MnIrCoGe (F-43m), Fe substituting for Ir, 1 in 8 by PET-OMat-S (machine-learned potential) => energy of substitution 0.13 eV
Ru5Nb3B2 (P4/mbm), B-site P, 1 in every 8 substituted by r2SCAN meta-GGA (remark: doubtful) => energy of substitution 0.68 eV
TiZr5N6 (C2/m), Zr-site Nb (site 1 of 3), 1 in every 15 substituted by r2SCAN+SOC (remark: doubtful: it includes the strain energy of another functional's geometry) => energy of substitution 1.48 eV
HfTi2BaO6 (Pmn21), Ba-site Rb, 1 in every 4 substituted by r2SCAN+D3(BJ)-ATM (remark: doubtful: it includes the strain energy of another functional's geometry) => energy of substitution 1.83 eV
perovskite barium metastannate, Ba-site Nb, 1 in every 8 substituted by DFT (PBEsol) => energy of substitution 4.68 eV
ZnCo2Zr (P4/mmm), Zn-site Mg, 1 in every 8 substituted by r2SCAN meta-GGA => energy of substitution 0.59 eV
Zn4Cd3S3Te4 (R3m), S-site Bi (site 2 of 3), 1 in every 9 substituted by WC (remark: doubtful: it includes the strain energy of another functional's geometry) => energy of substitution 2.67 eV
corundum-type dititanium trioxide, O-site C, 1 in every 24 substituted by r2SCAN meta-GGA => energy of substitution 4.88 eV
ZrPdAg (P4/nmm), Mo substituting for Zr, 1 in 8 by r2SCAN+SOC => energy of substitution 1.16 eV
CuIrMg2O6 (R3), Cu-site Cd, 1 in every 4 substituted by HSE06 hybrid DFT (remark: doubtful: the cell isn't fully relaxed) => energy of substitution -1.52 eV
Ga2SbS4 (I4/m), Sb-site Ge, 1 in every 4 substituted by r2SCAN meta-GGA => energy of substitution 0.18 eV
ordered Mg0.5Cd0.5Te (P1), Cd-site Ga (site 1 of 2), 1 in every 8 substituted by AM05 (remark: doubtful: it includes the strain energy of another functional's geometry) => energy of substitution 0.71 eV
Fe3Te8 (R-3), Fe-site Mn, 1 in every 9 substituted by MACE-MPA-0 (machine-learned potential) => energy of substitution 0.06 eV
NaNb3O8 (Ibam), W substituting for Nb (8-fold site), 1 in 6 by LAK (remark: doubtful: it includes the strain energy of another functional's geometry) => energy of substitution 2.34 eV
perovskite lanthanum vanadium trioxide (Pnma), O-site Cl (5-fold site), 1 in every 24 substituted by r2SCAN meta-GGA (remark: not the ground state) => energy of substitution 4.14 eV
SnZrS4 (P21), Zr-site Sc, 1 in every 4 substituted by WC (remark: doubtful: it includes the strain energy of another functional's geometry) => energy of substitution 0.55 eV
cubic Laves phase ytterbium dialuminide, Al-site Cd, 1 in every 16 substituted by DFT-LDA (remark: doubtful: it includes the strain energy of another functional's geometry) => energy of substitution 0.14 eV
Al2In5As4Sb3 (Cm), Al-site Ga (next to 3 As and 1 Sb), 1 in every 6 substituted by DFT-LDA (remark: doubtful: it includes the strain energy of another functional's geometry) => energy of substitution 0.31 eV
Pb3SSeTe (P3m1), Se-site Bi (site 2 of 2), 1 in every 6 substituted by DFT (PBEsol) (remark: doubtful) => energy of substitution 1.94 eV
Zn2Hg4Se3Te3 (P3m1), Zn-site Ga (next to 4 Se), 1 in every 6 substituted by MACE-MPA-0 (machine-learned potential) => energy of substitution 0.44 eV
Rh2MnTi3 (P4/mmm), Ti-site W (14-fold site), 1 in every 12 substituted by DFT (PBEsol) => energy of substitution 1.46 eV
alpha-diplatinum silicide, Pt-site Co, 1 in every 16 substituted by HSE06 hybrid DFT (remark: doubtful: the cell's symmetry or starting geometry may have kept it from a lower structure) => energy of substitution 1.31 eV
Ba3SSe2 (P-3m1), S-site Br, 1 in every 4 substituted by DFT (PBEsol) => energy of substitution 0.37 eV
In7As3Sb4 (C2/m), In-site Sn (next to 1 As and 5 Sb), 1 in every 21 substituted by HSE06 hybrid DFT => energy of substitution 0.07 eV